DFT results

r²SCAN gives YPdPtZn (space group R3m) a resistivity × MFP, worst axis of 22.6 ×10⁻¹⁶ Ω m².
r²SCAN predicts that CaZn<sub>2</sub>Si<sub>2</sub> (space group P4/nmm) has a resistivity × MFP, worst axis of 105 ×10⁻¹⁶ Ω m².